Computed values

crystal, case, theory, remark, "Al 2p3/2 binding energy (referenced to the vacuum level of the adsorbate-free surface, calibrated to one measured line) [eV]"
"Si(100)-(2×1), with one F on each dimer atom", "Al atom (bonded to 3 C, and to F of the surface) of intact adsorbed AlEt3, coverage 0.85 per nm²", HSE06 ΔSCF on r2SCAN+rVV10 geometries, "its lab check passed, but had no case like this; its calibration, in a metal, may not carry over; at best metastable, as a reacted form is lower", 77.72
clean AlN(101̄0) surface, "Al atom (in C4H10AlO; bonded to O and C, and to 2 N of the surface) of reacted AlMe2(OiPr) (split into C4H10AlO (on Al and N) and CH3 (on Al)), 0.59 nm⁻² coverage", r2SCAN ΔSCF on r2SCAN+rVV10 geometries, "its lab check passed, but had no case like this; its calibration, in a metal, may not carry over; other products may be lower", 78.94